Simulation summary

| compound | symmetry | case | functional | remark | defect formation energy [eV] |
|---|---|---|---|---|---|
| Ta₂Pd | Fmmm | neutral Ta antisite on the Pd site, 27-atom cell, Ta-rich | MACE-MPA-0 (machine-learned potential) | - | 0.6 |
| LiLuS₂ | R3̄m | neutral S vacancy, 28-atom cell, from the pure elements | SOGGA11 | doubtful: it includes the strain energy of another functional's geometry | 4.1 |